Simulation summary

PBE gives a neutral sulfur interstitial in Cd4Mg2S5Te (P3m1, #156) (supercell size: 48 atoms) a calculated widest gap near the Fermi level of 0.485 eV and a calculated gap between filled and empty levels of 0.485 eV.
PBE0@PBE predicts that a neutral F vacancy in LiF2H (R-3m) (under -2% of biaxial strain in the (0001) plane (on the ordered crystal's own axes), 32-atom cell) (remark: doubtful) has a calculated widest gap near the Fermi level of 4.897 eV.
r2SCAN gives a neutral vacancy on the zirconium sublattice in ordered Hf0.5Zr0.5O2 (I-4m2, #119) (supercell size: 30 atoms) a calculated widest gap near the Fermi level of 3.340 eV and a calculated gap between filled and empty levels of 0.966 eV.
HSE06@PBE predicts that Ga3PO7 (R3m, #160) has a calculated widest gap near the Fermi level of 5.301 eV and a calculated gap between filled and empty levels of 5.301 eV.
HSE06 predicts that GeSi2N4 (Cc, #9) has a calculated widest gap near the Fermi level of 5.031 eV and a calculated gap between filled and empty levels of 5.031 eV.
PBEsol predicts that HfSnS3Se (P3m1, #156) has a calculated widest gap near the Fermi level of 0.564 eV and a calculated gap between filled and empty levels of 0.564 eV.
HSEsol gives a neutral vacancy on the scandium sublattice in ScInO3 (R-3, #148) (supercell size: 40 atoms) a calculated widest gap near the Fermi level of 2.620 eV, a calculated gap between filled and empty levels of 1.460 eV, a net spin moment of the cell of 3 μB and a largest spin moment on one atom of 0.639 μB.
Experiment gives undoped ZrO2 (phase not stated) a band gap of 5.8 eV. optB86b-vdW predicts that lanthanum replacing zirconium in zirconia (ZrO2) (Ccce, #68) (+1.5% biaxial strain in the (110) plane, 1/8 doping) has a calculated widest gap near the Fermi level of 4.043 eV and a calculated gap between filled and empty levels of 0.000 eV.
PBE0 predicts that ordered MoS0.25Se0.25Te1.5 (Pm, #6) has a calculated widest gap near the Fermi level of 1.554 eV and a calculated gap between filled and empty levels of 1.554 eV.
HSE06 gives ordered W0.25Mo0.75Se2 (Pmm2, #25) a calculated widest gap near the Fermi level of 1.422 eV and a calculated gap between filled and empty levels of 1.422 eV.
HSE06 predicts that ordered WSSe0.75Te0.25 (Pm, #6) has a calculated widest gap near the Fermi level of 1.453 eV and a calculated gap between filled and empty levels of 1.453 eV.
r2SCAN predicts that a neutral interstitial oxygen atom in Mg2ZnSTe2 (P3m1, #156) (supercell size: 24 atoms) (remark: doubtful: a reported test of magnetic order or of stability may not show what is said of it) has a calculated widest gap near the Fermi level of 1.704 eV and a calculated gap between filled and empty levels of 1.704 eV.